Calculated properties

crystal  case  functional  remark  result
detachment of acac from SiH in SiHOC(CH3)(CHC(CH3)(O))* on Ru(10-15), with both fragments remaining adsorbed  acac: acetylacetonate  RPBE//rev-vdW-DF2  not checked against measurements; a bond is so stretched that an adsorbate may be little more than its pieces  reaction energy (each species adsorbed separately) -0.74 eV
bare Mo(110)  reaction TaCl5 → TaCl2* + Cl* + Cl* + Cl* (in which further bonds part too), 1.12 nm² cell  RPBE//r2SCAN+rVV10  not checked against measurements; other bonds change too  reaction energy (from the separated reactants to the adsorbed products, with the surface annealed) -2.73 eV